First-principles data

Task: estimate the PBEsol on HSE06 geometries result for a nearest-neighbor P_Si–v_C pair in 4H-SiC (4H polytype, charge +2, spin 1/2, on the quasi-cubic site of C and the quasi-cubic site of Si, about C3v symmetry, nucleus: Si with 4 C at 1.87 to 1.93 Å, 3.05 Å from the atom with the most spin, mean of 3 alike) (remark: the isotropic part lacks core polarization).
Answer: isotropic ²⁹Si hyperfine coupling a -22.9 MHz and axial ²⁹Si hyperfine coupling b (A∥ = a + 2b) -3.67 MHz

Q: What does PBEsol on HSE06 geometries give for Zn on Si's site next to interstitial Cu in diamond cubic Si (Fd-3m) (charge 0, spin 1/2, about Cs symmetry, nucleus: Si with 3 Si at 2.34 to 2.36 Å, 1 Cu at 2.53 Å and 1 Zn at 2.55 Å, with the most spin, mean of 2 alike) (remark: the isotropic part lacks core polarization)?
A: The isotropic ²⁹Si hyperfine coupling a is -41.9 MHz and the axial ²⁹Si hyperfine coupling b (A∥ = a + 2b) is -14.3 MHz.

Task: estimate the r2SCAN on HSE06 geometries result for a Na_i center in low quartz (SiO2) (charge 0, spin 1/2, about C1 symmetry, nucleus: Si with 4 O at 1.69 to 1.76 Å, with the most spin) (remark: this charge is never the stable one; the isotropic part lacks core polarization).
Answer: isotropic ²⁹Si hyperfine coupling a -1132 MHz and axial ²⁹Si hyperfine coupling b (A∥ = a + 2b) -42.0 MHz

Q: What does HSE give for a vacancy of Si next to interstitial O in β-Si3N4 (P63/m) (charge -3, spin 1/2, about Cs symmetry, nucleus: Si with 4 N at 1.72 to 1.74 Å, 4.1 Å from the atom with the most spin, mean of 2 alike) (remark: the isotropic part lacks core polarization)?
A: The isotropic ²⁹Si hyperfine coupling a is -1.06 MHz and the axial ²⁹Si hyperfine coupling b (A∥ = a + 2b) is -0.39 MHz.